Formula & Space group & expt. & Functional & Result \\
\hline
NaBH4 & P42/nmc & bulk modulus 22.2 GPa (tetragonal) & r²SCAN & pressure derivative of the band gap -25.8 meV/GPa; calculated hydrostatic deformation potential of the gap (dE_g/dlnV) 0.57 eV; calculated a$_V$ (lowest direct gap) 0.55 eV; bulk modulus −V(∂P/∂V) 22.2 GPa \\
Au1 C1 Ti2 & R$\bar{3}$m, rhombohedral & - & r²SCAN & C11 284 GPa; C12 97.5 GPa; C13 117 GPa; C33 314 GPa; C44 75.8 GPa; C14 36.3 GPa \\
CoAsS (cobalt arsenic sulfide) & Pmn2$_1$, orthorhombic & - & r²SCAN & Bader volume averaged over Co sites 10.2 Å3; Bader volume averaged over As sites 16.6 Å3; Bader volume averaged over S sites 17.3 Å3 \\
Cl8 Na1 Sn2 V1 & P2/m, monoclinic & - & r2SCAN+U+rVV10 & separation of the two highest valence bands in the VBM spin channel 0.19 eV \\